Ba2ZrTiO6 (P4mm, no. 99) by PBE (remark: doubtful: it includes the strain energy of another functional's geometry) => E_form -3.15 eV atom⁻¹
Pb4HgSnS6 (P-3m1) by PBE => E_form -0.43 eV atom⁻¹
Pb2RuSnO6 (I4/m, no. 87) by PW91 (remark: doubtful: it includes the strain energy of another functional's geometry) => E_form -1.14 eV atom⁻¹
CdCrSe2 (R3m) by PET-OMat-S (machine-learned potential) => E_form -0.36 eV atom⁻¹
Ti5C2N3 (C2/m) by revPBE => E_form -1.50 eV atom⁻¹
MgCrPCl (R3m) by PBE+D3(BJ) => E_form -0.67 eV atom⁻¹
A15 Nb3Ir by PBEsol => E_form -0.44 eV atom⁻¹
Pb2ZrHfO6 (Pmm2, no. 25) by PBEsol => E_form -2.54 eV atom⁻¹
HgCdSeTe (P4/mmm, no. 123) by PET-OMat-S (machine-learned potential) => E_form -0.18 eV atom⁻¹
CoFe2Ni (P4mm, no. 99) by PBE => E_form 0.02 eV atom⁻¹
Hg4ZnS2Se3 (Imm2, no. 44) by PET-OMat-S+D3(BJ) (machine-learned potential) => E_form -0.28 eV atom⁻¹
KRuMnAs2 (I-4m2, no. 119) by PBE (remark: doubtful: it includes the strain energy of another functional's geometry) => E_form -0.37 eV atom⁻¹
CuPt-ordered In2PAs (R3m) by r2SCAN+D3(BJ) (remark: doubtful: it includes the strain energy of another functional's geometry) => E_form -0.36 eV atom⁻¹
Mg5Zn3S7Se (P3m1, no. 156) by PBE => E_form -1.15 eV atom⁻¹
GdGaSb2 (P6/mmm, no. 191) by PBE+U => E_form -0.59 eV atom⁻¹
Ni3Au3InSn (Pmm2, no. 25) by LDA => E_form 0.24 eV atom⁻¹